DFT results

| Compound | Space group | Theory | Remark | Formation energy [eV/atom] |
|---|---|---|---|---|
| SrMg2Bi2 | P-3m1 | r2SCAN | - | -0.76 |
| PbZn3Te4 | P-43m | r2SCAN | - | -0.39 |
| YScTi | I4mm | PBEsol | - | 0.17 |
| YTiNO2 | I212121 | r2SCAN | - | -2.97 |
| CdInSbSe | R3m | r2SCAN | - | -0.47 |
| Ga3AlBi3N | Pmm2 | LDA | doubtful: it includes the strain energy of another functional's geometry | -0.05 |
| CaGe2Br6 | R-3m | r2SCAN+rVV10 | - | -1.33 |
| SrNi2Si2N | I4/mmm | r2SCAN | - | -0.83 |